crystal	symmetry	theory	remark	result
Y2Ag2Te3Se	Cm	r2SCAN+rVV10	-	nearest neighbours (Ag–Te) 2.83 Å; nearest neighbours (Y–Se) 2.83 Å
hexagonal Al$_3$MnHf$_3$Si$_2$	P-62m, #189	r2SCAN	metallic, and in good metals electrons carry most of the heat	bulk over shear modulus 1.49; longitudinal sound speed 5.59 km/s; transverse sound speed 3.32 km/s; mean sound speed 3.68 km/s; Debye temperature 432 K; minimum lattice thermal conductivity 1.1 W/(m K)
tetragonal La$_3$PN$_5$	I4/mcm, #140	HSE06	-	sizes of the largest moments within atomic spheres (N) 0.39 μB
Ca5MgCu	P4/mmm	r2SCAN	-	energy of formation 0.03 eV/atom
tetragonal InCuHfMg	P4mm, #99	r2SCAN	-	unscreened plasma energy of free electrons 4.48 eV; least unscreened plasma energy over polarisations 3.92 eV; lowest plasmon 13.34 eV; sunlight absorbed by an opaque piece 41 %; daylight through a 10 nm film 20 %; width of hyperbolic range 0.00 eV
C6H9IS3	P-1	r2SCAN+rVV10	-	elastic constant (C24) 0.3 GPa; elastic constant (C25) -1.2 GPa; elastic constant (C26) 0.4 GPa; elastic constant (C34) 4.5 GPa; elastic constant (C35) 0.0 GPa; elastic constant (C36) -2.4 GPa
CeFe2Si2	I4/mmm	r2SCAN	-	field gradient Vzz (Fe) -1.82 ×10²¹ V/m²; field gradient's asymmetry (Fe) 0.00; field gradient Vzz (Si) 2.61 ×10²¹ V/m²; field gradient's asymmetry (Si) 0.00
AuBi2Te	R-3m	r2SCAN+rVV10	-	permittivity at 633 nm (ε1) -27; permittivity at 633 nm (ε2) 14